Simulation summary

Crystal & Theory & Remark & Result \\
\hline
tetragonal MoSi2(110)/cubic KMgH3(110) & r2SCAN+rVV10 with HSE06 band edges & this method failed a lab check: a barrier's change between two metals on one substrate & Schottky barrier height for electrons 1.38 eV; Schottky barrier height for holes 2.24 eV \\
cubic PrPt2(110)/cubic SiGe(110) & r2SCAN+rVV10 with HSE06 band edges & this method failed a lab check: a barrier's change between two metals on one substrate; 4f levels left out & Schottky barrier height for electrons 0.81 eV; Schottky barrier height for holes 0.20 eV \\
monoclinic MgV2O6(001) on top of cubic C(111) & r2SCAN+rVV10 & - & minimum interfacial distance 1.40 Å \\
Ge0.25Si0.75/Ge0.0625Si0.9375 heterojunction (substrate: Ge0.0625Si0.9375(001)) & HSE06 with spin–orbit coupling & - & electron barrier from Ge0.25Si0.75 into Ge0.0625Si0.9375 -0.068 eV; hole barrier from Ge0.25Si0.75 into Ge0.0625Si0.9375 0.198 eV; calculated band gap of Ge0.25Si0.75 0.964 eV; calculated band gap of Ge0.0625Si0.9375 1.094 eV \\
CuAl2 contact on 3C-SiC(001) & r2SCAN with HSE06 band edges & this method failed its lab check & Schottky barrier height for electrons 0.16 eV; Schottky barrier height for holes 2.06 eV \\
Ge/Ge0.65625Si0.34375 heterojunction (substrate: Ge(001)) & HSE06 with spin–orbit coupling & - & electron barrier from Ge into Ge0.65625Si0.34375 -0.179 eV; hole barrier from Ge into Ge0.65625Si0.34375 0.200 eV; calculated band gap of Ge 0.716 eV; calculated band gap of Ge0.65625Si0.34375 0.737 eV \\
amorphous Zn0.8Hf0.2O1.2 deposited on GaN & r2SCAN with hybrid band edges & a learned potential made the glass & valence band offset (barrier for holes) 0.855 eV \\
cubic RuAl(110) on top of trigonal Pr2O3(0001) & r2SCAN+rVV10 & - & minimum interfacial distance 1.88 Å; interface dipole Δ 1.64 eV \\
amorphous SiO2/largely crystalline HfO2 with a mixed oxide layer of 50% Dy and 50% Gd at 3.6×10¹⁴ cations/cm² & r2SCAN with HSE06's opening & a learned potential made the glass; this method failed its lab check; 4f levels left out & calculated slab Eg 5.019 eV \\
crystalline Zr3MoN4 on amorphous ZrO2 with 2 O/nm² between them & DFT (r2SCAN) & a learned potential made the glass & electrode work function (WF) after interface cleavage 4.794 eV; unrelaxed work of separation 4.520 J m-2 \\
cubic NbC(100) on top of tetragonal AlInP2(112) [zincblende (110)] & r2SCAN+rVV10 & - & minimum interfacial distance 2.22 Å; interface dipole Δ -1.05 eV \\
hexagonal GaN(10-10) on top of orthorhombic MgTi2O5(110) & r2SCAN+rVV10 & - & ideal work of separation 1.77 J m-2; minimum interfacial distance 1.92 Å; interface dipole Δ 0.05 eV \\
Zn3Tl/amorphous ZrO2 interface & r2SCAN with HSE06 band edges & a learned potential made the glass; doubtful & Schottky barrier height for holes 4.03 eV \\
monoclinic ScTaO4(010)/monoclinic ZnSiO3(110) & r2SCAN+rVV10 with HSE06 band edges & - & hole barrier from ScTaO4 into ZnSiO3 0.42 eV; electron barrier from ZnSiO3 into ScTaO4 0.67 eV \\
orthorhombic FeAs2(101) on top of cubic CoCr2O4(100) & r2SCAN+rVV10 & - & minimum interfacial distance 1.85 Å; interface dipole Δ -0.78 eV \\
cubic PaN(111) on top of cubic SiC2N4(111) & r2SCAN+rVV10 & this method failed a lab check: work of separation & ideal work of separation 2.03 J m-2 \\
crystalline HfN/amorphous HfSiO4 interface, with 7 O/nm² at the interface & DFT (r2SCAN) & a learned potential made the glass & electrode work function (WF) after interface cleavage 4.741 eV \\
orthorhombic Ca3GeO(001) on top of cubic RbHgF3(110) & r2SCAN+rVV10 & - & ideal work of separation 3.08 J m-2; minimum interfacial distance 2.15 Å; interface dipole Δ -3.07 eV \\
crystalline Mo3WN4 on amorphous HfO2 with 2 O/nm² between them & r2SCAN with HSE06 band edges & a learned potential made the glass; doubtful & Schottky barrier height for holes 3.527 eV \\
amorphous Sc0.7Hf0.3O1N0.43 on 4H-SiC & r2SCAN with hybrid band edges & a learned potential made the glass & valence band offset (barrier for holes) 0.972 eV \\
tetragonal TiAl(110) on top of orthorhombic BaZnOS(010) & r2SCAN+rVV10 & - & minimum interfacial distance 2.44 Å; interface dipole Δ 0.72 eV \\
Al0.875In0.125N/AlN heterojunction (substrate: Al0.625Ga0.375N(0001)) & HSE06 with spin–orbit coupling & - & electron barrier from Al0.875In0.125N into AlN 0.819 eV; calculated band gap of Al0.875In0.125N 4.438 eV; calculated band gap of AlN 5.426 eV \\
tetragonal AgAlTe2(101) on top of tetragonal AgInSe2(101), lattice match 2 & r2SCAN+rVV10 & - & work of separation W_sep 1.01 J m-2; minimum distance across the interface 2.40 Å; interface dipole Δ 0.00 eV \\
orthorhombic SrRuO3(010) on top of cubic Ba2MgWO6(100) & r2SCAN+rVV10 & - & minimum interfacial distance 1.93 Å; interface dipole Δ 2.72 eV \\